crystal	space group	system	functional	total (electronic + ionic) dielectric constant
Mg2GeSiN4	I-4	-	PBEsol	9
NbCu$_{3}$SeTe$_{3}$	R3m	-	PBEsol	10
Bi$_{2}$LaO$_{4}$Br	P4/mmm	+1.6% uniaxial strain along [100], other dimensions held	r2SCAN	41
Sn$_{3}$Ca$_{2}$O$_{8}$	C2/m	-1% uniaxial strain along [010]	r2SCAN	9